First-principles data

Crystal & Symmetry & System & Functional & Remark & Result & measured \\
\hline
TaWGe$_2$Si$_2$ & Cmmm & - & MS-PBEl & - & DOS within ~0.2 eV of E$_F$ 0.245 states/eV per atom & - \\
antifluorite dimagnesium stannide & Fm-3m & - & PET-OMAD-S (machine-learned potential) & - & compression modulus 45 GPa & bulk modulus = 41.66 GPa (298 K, adiabatic) \\
Cd5Zn3Se4Te4 & R3m & - & BLYP & doubtful: it includes the strain energy of another functional's geometry & formation enthalpy -0.53 eV per atom & - \\
magnesium metasilicate & R3c & 3 GPa & PET-OMat-S (machine-learned potential) & - & mean phonon thermal conductivity κ$_{ph}$ at a temperature of 300 K 17.12 W/mK; κ$_{ph}$(300 K) perpendicular to the c axis 17.56 W/mK; c-axis phonon thermal conductivity κ$_{ph}$ at room temperature 16.25 W/mK; average lattice thermal conductivity of the isotopically pure crystal at room temperature 17.37 W/mK & MgSiO3 (enstatite, Pbca) at ambient pressure: thermal conductivity = 4.34 W/(m K) (293 K), thermal conductivity = 4.5 W/(m K) (298 K, average of literature measurements, mostly 20-35 C) \\
TaTiMo$_2$ & C2/m & - & EAM (force field) & without LO-TO splitting & highest phonon wavenumber at q = 0 (without LO–TO splitting) 292 1/cm & - \\
Zr$_3$InB & Pm-3m & - & optPBE-vdW & - & calculated band gap 0.00 eV & - \\
K$_2$Li$_4$BiSb & Pmm2 & - & DFT-HSE06 & - & longest K bond length in the first coordination shell 3.848 Å & - \\
hafnium trisulphide & P2$_1$/m & shear strain of +3.6% between the [100] and [010] directions & HSE06+D3 & - & lowest optical-branch frequency at the BZ center (negative for an imaginary mode) 69.61 1/cm & - \\
SrAg$_2$PbS$_4$ & I-42m & - & DFT-r2SCAN & - & average volume per atom 23.7 Å³/atom & - \\
Co4AlInGaGe & Pmm2 & - & PET-OMat-S (machine-learned potential) & - & average volume per atom 12.9 Å³/atom & - \\
MoTi2SiC4 & P3m1 & - & PET-OMat-S (machine-learned potential) & - & average volume per atom 12.5 Å³/atom & - \\
Cs2PbCl2At2 & I4/mmm & - & PET-MAD-S 1.6 (machine-learned potential) & - & formation enthalpy -1.63 eV per atom & - \\
Ag1 Cl6 Ir1 K2 & P-3m1, No. 164 & - & PET-OMat-S (machine-learned potential) & - & formation enthalpy -1.25 eV per atom & - \\
Sn$_3$C & R-3m & - & BEEF-vdW & - & DOS within ~0.2 eV of E$_F$ 0.374 states/eV per atom & - \\
SiB & R3m & - & DFT-r2SCAN & - & calculated band gap 0.00 eV & - \\
Au4In2Sn3BiSb2 & I-42m & - & DFT-PBEsol & - & lowest optical-branch frequency at the BZ center (negative for an imaginary mode) 33.19 1/cm & - \\
Fe2Ga2Ge & C2/m & - & PBEsol+DMFT & not the ground state; doubtful: the result may owe much to the strain of another method's geometry & largest long-lived d-shell local moment in the paramagnetic state 1.176 μ_B; largest instantaneous d-shell magnetic moment 2.009 μ_B; quasiparticle mass renormalisation 2.656 & - \\
magnesium polonide & F-43m & - & DD-RSH-CAM & - & calculated band gap 2.07 eV & - \\
Heusler Co$_2$FeIn & Fm-3m & - & DFT-HSE06 & - & formation enthalpy -0.11 eV per atom & - \\
Sr2Au2AsPO8 & Amm2 & - & mBEEF & - & effective mass of electrons 0.45 mₑ & - \\
Cd$_4$HgZnS$_6$ & P3m1 & - & DFT-r2SCAN & - & lowest optical-branch frequency at the BZ center (negative for an imaginary mode) 21.16 1/cm & - \\
Ca$_6$ZrS$_8$ & Fm-3m & - & MS-B86bl & - & calculated band gap 2.55 eV & - \\
Al$_3$InN$_4$ & P-43m & - & DFT-HSE06 & - & calculated band gap 3.76 eV & - \\
Sc$_2$PbSb & R-3m & - & MACE-MPA-0 (machine-learned potential) & without LO-TO splitting & highest phonon wavenumber at q = 0 (without LO–TO splitting) 196 1/cm & - \\